Simulation summary

lanthanum tantalate in C2/m, no. 12, (110) surface, 7.7 Å film
functional: MACE-MPA-0+D3(BJ) (machine-learned potential)
surface energy γ: 0.6 J m-2

Ga2PAs in P3m1, no. 156, (11-20) surface, 5.9 Å film
functional: revPBE
remark: doubtful: it includes the strain energy of another functional's geometry
surface energy γ: 0.5 J m-2

antifluorite lithium oxide, (111) surface, 10.7 Å film
functional: PET-MAD-S 1.6+D3(BJ) (machine-learned potential)
surface energy γ: 1.0 J m-2

barium disilicide in P6/mmm, no. 191, (11-20) surface, 8.2 Å film
functional: DFT-PBEsol
surface energy γ: 0.5 J m-2

KCsS in F-43m, no. 216, (110) surface, 5.5 Å film
functional: RPBE
surface energy γ: 0.2 J m-2

Al3CuNiPt in P4mm, no. 99, (110) surface, 4.2 Å film
functional: DFT-r2SCAN
surface energy γ: 1.3 J m-2

GaInSb2 in P3m1, no. 156, (11-20) surface, 9.1 Å film
functional: PET-MAD-S 1.6+D3(BJ) (machine-learned potential)
surface energy γ: 0.5 J m-2

titanium orthosilicate in Cmmm, no. 65, (010) surface, 12.6 Å film
functional: vdW-DF-cx
surface energy γ: 1.4 J m-2

WZrC2 in P-6m2, no. 187, (11-20) surface, 6.1 Å film
functional: MACE-MPA-0 (machine-learned potential)
surface energy γ: 2.5 J m-2

AuAg in R-3m, (11-20) surface, 7.3 Å film
functional: PET-OMat-S (machine-learned potential)
surface energy γ: 0.9 J m-2

YNbO4 in P21, (100) surface, 15.6 Å film
functional: DFT-PBE
surface energy γ: 0.8 J m-2

SnPb4S3Te2 in I4mm, no. 107, (010) surface, 12.5 Å film
functional: DFT-PBE
surface energy γ: 0.0 J m-2